{"compound": "AlCoLiNb", "space_group": "P4/nmm, No. 129", "method": "r2SCAN", "density of states within about 0.4 eV of the Fermi energy [states/eV per atom]": 0.658}
{"compound": "Au3Hf8Ni", "space_group": "P4/mmm, No. 123", "method": "r2SCAN", "density [g/cm3]": 14.72, "mean NN distance [Å]": 2.909, "lattice constant a [Å]": 3.207, "c [Å]": 22.79, "average Au-site bond length (12 nearest neighbors) [Å]": 3.041}
{"compound": "Ba2O9SrTi3", "space_group": "Cm, No. 8", "system": "+4.5% [001]/[100] shear strain", "method": "r2SCAN", "E_strain [meV/atom]": 7.518, "τ [GPa]": 4.711}
{"compound": "YAuTe2", "space_group": "P-3m1", "method": "r2SCAN", "remark": "doubtful: the gap is so narrow that the bands may be inverted", "m_e* [m0]": 0.31}
{"compound": "BiCu3O4", "space_group": "P63/mmc, No. 194", "method": "rev-vdW-DF2", "density of states within about 0.4 eV of the Fermi energy [states/eV per atom]": 0.783, "highest spin magnetic moment among all atomic sites [μB]": 0.343}
{"compound": "Cd2ZnC10N4O8H14Cl4", "space_group": "P-1, No. 2", "method": "PBEsol+U", "remark": "doubtful", "m_e* [m0]": 6.36}
{"compound": "AgO2Y", "space_group": "P63/mmc, No. 194", "method": "PET-MAD-S 1.6 (machine-learned potential)", "modulus of rigidity (Hill average) [GPa]": 35.51, "VRH-averaged elastic modulus E [GPa]": 96.45, "single-crystal elastic constant C11 [GPa]": 184.7, "single-crystal elastic constant C12 [GPa]": 62.76, "single-crystal elastic constant C13 [GPa]": 70.26, "single-crystal elastic constant C33 [GPa]": 256.0}
{"compound": "Ga4NP3", "space_group": "Pm-3m, No. 221", "method": "BEEF-vdW", "heat of formation [eV atom⁻¹]": 0.25}